According to r2SCAN, CuMo2Nb (Ama2, #40) has a density of states within about 0.2 eV of the Fermi energy of 1.021 states/eV per atom.
According to LDA, Hf3ZrPd2 (P4mm) has a density of states within about 0.2 eV of the Fermi energy of 0.702 states/eV per atom.
At the PBEsol level, Zn2Co3V (P4/mmm, #123) shows a density of states within about 0.2 eV of the Fermi energy of 0.639 states/eV per atom.
According to MS2, TaZrB4 (Immm, #71) has a density of states within about 0.2 eV of the Fermi energy of 0.238 states/eV per atom.